Calculated properties

crystal, functional, remark, free energy of adsorption with harmonic vibrational contributions at 200 °C and 10 Pa [eV], free energy of adsorption with harmonic vibrational contributions at 300 °C and 10 Pa [eV], free energy of adsorption with harmonic vibrational contributions at 400 °C and 10 Pa [eV]
WCl6 adsorbed on the W (110) facet, optB88-vdW//rev-vdW-DF2, "the same calculation in rev-vdW-DF2 missed its lab check on binding energies; some starts fell apart, so it may be short-lived", -1.97, -1.73, -1.50
CH3CCC(CH3)O adsorbed on the Mo (110) facet, r2SCAN+rVV10//rev-vdW-DF2, the same calculation in rev-vdW-DF2 missed its lab check on binding energies, -3.84, -3.52, -3.19
CH3NCH2 adsorbed on the Al/Sc-terminated Al3Sc(111) surface, optB88-vdW//rev-vdW-DF2, the same calculation in rev-vdW-DF2 missed its lab check on binding energies, -0.73, -0.46, -0.20
CH3 on N-terminated ε-TaN(10-11), RPBE//rev-vdW-DF2, the same calculation in rev-vdW-DF2 missed its lab check on binding energies, -1.13, -0.90, -0.67
AlCl adsorbed on the Al/Ir-terminated IrAl(110) surface, r2SCAN+rVV10//rev-vdW-DF2, the same calculation in rev-vdW-DF2 missed its lab check on binding energies, -2.73, -2.49, -2.26
BH2F adsorbed on the Rh (111) facet, optB88-vdW//rev-vdW-DF2, "the same calculation in rev-vdW-DF2 missed its lab check on binding energies; some starts fell apart, so it may be short-lived", 0.77, 0.94, 1.12
F adatom on the Al-terminated (110) surface of Al3Ti, r2SCAN+rVV10//rev-vdW-DF2, the same calculation in rev-vdW-DF2 missed its lab check on binding energies, -4.24, -4.03, -3.82
HF on Al-terminated RuAl(100), RPBE//rev-vdW-DF2, "the same calculation in rev-vdW-DF2 missed its lab check on binding energies; some starts fell apart, so it may be short-lived", 0.79, 0.98, 1.17
CH3CHO adsorbed on the Co/Si-terminated CoSi2(110) surface, optB88-vdW//rev-vdW-DF2, the same calculation in rev-vdW-DF2 missed its lab check on binding energies, -0.45, -0.18, 0.09
SiH3N(C(CH3)(NCH3))(CH3) adsorbed on Co/Si-terminated CoSi(100), rev-vdW-DF2, "this method missed its lab check on binding energies; some starts fell apart, so it may be short-lived", -1.11, -0.78, -0.45
CH3Cl on the silicon-terminated (021) surface of C49-phase TiSi2 (lattice parameters a < c < b), optB88-vdW//rev-vdW-DF2, the same calculation in rev-vdW-DF2 missed its lab check on binding energies, 0.67, 0.86, 1.05
AlCl2F adsorbed on the Al/Co-terminated CoAl(110) surface, RPBE//rev-vdW-DF2, "the same calculation in rev-vdW-DF2 missed its lab check on binding energies; some starts fell apart, so it may be short-lived", 0.19, 0.45, 0.71
CO adsorbed on the Ru (10-11) facet, RPBE//rev-vdW-DF2, the same calculation in rev-vdW-DF2 missed its lab check on binding energies, -0.48, -0.24, -0.01
CH2CHCHO adsorbed on the Ni (111) facet, rev-vdW-DF2, this method missed its lab check on binding energies, -0.44, -0.16, 0.12
PF3 adsorbed on Si-terminated PtSi(011) (axes b < a < c), optB88-vdW//rev-vdW-DF2, the same calculation in rev-vdW-DF2 missed its lab check on binding energies, 0.82, 1.07, 1.32
CH3CHO adsorbed on Ir(211), r2SCAN+rVV10//rev-vdW-DF2, the same calculation in rev-vdW-DF2 missed its lab check on binding energies, -0.60, -0.33, -0.06
CH3I/θ-CuAl2(001) (Al-terminated), r2SCAN+rVV10//rev-vdW-DF2, the same calculation in rev-vdW-DF2 missed its lab check on binding energies, 0.54, 0.75, 0.95
CH3CH2CH3 adsorbed on Ru/Si-terminated CsCl-type RuSi(110), r2SCAN+rVV10//rev-vdW-DF2, the same calculation in rev-vdW-DF2 missed its lab check on binding energies, 0.65, 0.87, 1.08
O2* on Si-terminated t-MoSi2(112), r2SCAN+rVV10//rev-vdW-DF2, "the same calculation in rev-vdW-DF2 missed its lab check on binding energies; the surface itself rearranges; some starts fell apart, so it may be short-lived", -1.11, -0.86, -0.62
CO adsorbed on Al-terminated γ-TiAl(110), r2SCAN+rVV10//rev-vdW-DF2, the same calculation in rev-vdW-DF2 missed its lab check on binding energies; the slab's lower magnetic state isn't used, -0.49, -0.25, 0.00
SiCl3OCH(CH3)2 adsorbed on Si/Ti-terminated Ti5Si3(0001), r2SCAN+rVV10//rev-vdW-DF2, "the same calculation in rev-vdW-DF2 missed its lab check on binding energies; run without spin, with rev-vdW-DF2's change with spin added; the program warned about an electronic state; some starts fell apart, so it may be short-lived", -1.16, -0.88, -0.60
SiF2I2 on Si-terminated Mo3Si(110), rev-vdW-DF2, "this method missed its lab check on binding energies; some starts fell apart, so it may be short-lived", -0.39, -0.13, 0.13
BHCl2 adsorbed on Cu(111), r2SCAN+rVV10//rev-vdW-DF2, the same calculation in rev-vdW-DF2 missed its lab check on binding energies, 0.15, 0.40, 0.65
O2 on Si-terminated Mo5Si3(110), r2SCAN+rVV10//rev-vdW-DF2, "the same calculation in rev-vdW-DF2 missed its lab check on binding energies; some starts fell apart, so it may be short-lived", -1.55, -1.31, -1.06